First-principles data

GGA-PBEsol run on LiRuZn2 (space group Fm-3m, #225), lattice fixed to that of ScRuZn2 (remark: doubtful) finished: DOS near E_F (about ±0.2 eV) = 0.528 states/eV per atom